Calculations on B3LuO9Sr3 in P1, triclinic with HSE06 yield a formation enthalpy of -3.02 eV per atom.
Calculations on KMg2Be5P5 in P63/mmc with HSE06 yield a computed Eg of 0.23 eV.
Calculations on the (10-1) facet of Ge6SbSc3Te12 in P-1, triclinic with r²SCAN+rVV10 yield a specific surface energy of 0.38 J/m².
With r2SCAN, we obtain for Co10As3 in P63/mmc a surface energy weighted by Wulff facet area fractions of 1.09 J/m², a percentage area of the main crystallographic form in the equilibrium habit of 65 %, an ECS flatness of 1, an elongation of the equilibrium crystal shape of 1.63, a degree of sphericity of the equilibrium crystal habit of 0.90 and a formation energy ΔEf for a 5 nm crystallite of 0.149 eV per atom.
Calculations on PbMg3Cd4Zn8Se16 in P-4m2 with an optimally tuned hybrid with spin-orbit coupling yield a computed Eg of 1.53 eV.
With r2SCAN, we obtain for Zr5As3O in P63/mcm a crystal density of 7.52 g cm⁻³, a signed distance to the hull of all other phases (positive above) of 96 meV per atom, a cohesive energy of 5.96 eV per atom and a density of states at the Fermi level of 0.42 per eV per atom.
Calculations on Ta8N9 in P63/mcm with r2SCAN yield a shear modulus of elasticity of 208 GPa and an elastic modulus of 515 GPa.
With r2SCAN, we obtain for the (110) facet of AlAuGa in F-43m, cubic a specific surface energy of 1.11 J/m².
Calculations on CuNa3Nb2O12Sb2 in P-1, triclinic with r2SCAN yield an atomic volume of 13.2 Å³ per atom.
Calculations on Li2Mo3S10V2 in Cmcm, orthorhombic with r2SCAN yield a formation enthalpy of -1.15 eV per atom.
Calculations on the (20-1) surface of Ti6Ru6OsAl in C2/m with r2SCAN yield a work function of 3.90 eV.
With r2SCAN, we obtain for AsCu3Mg2O6 in C2/m, monoclinic a magnetic moment of 0.00 Bohr magnetons per atom.
Calculations on a neutral O vacancy in Al9O12(AsO4) in P21 with r2SCAN yield a total magnetic moment difference (cell with one vacancy minus perfect cell) of 0.00 μB.
Calculations on Hf18Si19 in Pmmn with r2SCAN yield a shear modulus of elasticity of 102 GPa and an elastic modulus of 251 GPa.
With r2SCAN, we obtain for O5Ti2Tl2 in C2/m, monoclinic an atomic volume of 16.2 Å³ per atom.
With r²SCAN+rVV10, we obtain for CdN6Sn3Zn2 in C222, orthorhombic a magnetic moment of 0.00 Bohr magnetons per atom.
Calculations on Cd2O3Rb2 in C2/m, monoclinic with r2SCAN yield a magnetic moment of 0.00 Bohr magnetons per atom.
With r2SCAN, we obtain for the Cu_i defect in Li2O4Po in P4122, tetragonal (remark: may include the filling of a band) a single-atom copper binding energy in the host of 0.78 eV.
Calculations on the V_I⁰ defect in Ba2I2Pd in P-3m1, trigonal (I-rich limit) with r²SCAN+rVV10 yield a ΔEf of 2.92 eV.
With r²SCAN+D4, we obtain for Bi3Sb2Br2 in R-3m a crystal density of 7.40 g cm⁻³, a signed distance to the hull of all other phases (positive above) of 132 meV per atom and a density of states at the Fermi level of 0.72 per eV per atom.
With r²SCAN+U, at the ground state's structure, we obtain for Gd3Si6N11 in P4bm an estimated depth of the Ce³⁺ 5d level below the conduction band edge of 0.48 eV.
Calculations on CuSiO3 in Pmma with r²SCAN+U+rVV10 yield a shear modulus of elasticity of 32 GPa and an elastic modulus of 82 GPa.
With r²SCAN+rVV10, we obtain for Nb2O5 in C2/m, monoclinic a crystal density of 4.83 g cm⁻³, a signed distance to the hull of all other phases (positive above) of 45 meV per atom and a cohesive energy of 6.86 eV per atom. When Nb2O5 (phase not stated) is measured, the density is 4.55 g/cm³ and the cohesive energy is 6.79 eV per atom.
With r2SCAN, we obtain for Ge5Pt3Sm2 in Ibam, orthorhombic a bulk modulus B0 of 125 GPa.